| crystal | case | theory | remark | result |
|---|---|---|---|---|
| bond-breaking step RuCl2(CO)3* → RuCl(CO)3* + chlorine adatom on ruthenium (0001) with a preadsorbed CH3 density of 3.9 nm⁻² | supercell area of 1.02 nm² | r2SCAN+rVV10//rev-vdW-DF2 | the same calculation in rev-vdW-DF2 missed its lab check on clean surfaces' barriers | energy of the transition state relative to the gas-phase reactant -4.74 eV; energy of the transition state less that on the clean surface, both relative to the gas 0.61 eV |
| HCOOH* → COOH* + H* on Cp-precovered Rh(111) (1.9 Cp/nm²) | supercell area of 1.57 nm² | RPBE//rev-vdW-DF2 | any barrier to entering the layer is left out | energy of the transition state relative to the gas-phase reactant 0.64 eV |
| the reaction CH3OH* → CH3O* + H* on Mo(321) precovered with 6.3 Br per nm² | 1.11 nm² cell | rev-vdW-DF2 | this method missed its lab check on clean surfaces' barriers; any barrier to entering the layer is left out | energy of the transition state relative to the gas-phase reactant -0.46 eV |